orthorhombic Os2NaO2Br6 (Immm, no. 71); r2SCAN; plasma energy (minimum over polarisation directions) 0.46 eV; solar absorptance of a flat surface 67 %; −ε1/ε2 at 633 nm 0.00; R at 633 nm 32 %; light transmittance τv of a layer of thickness 10 nm under daylight illumination 72 %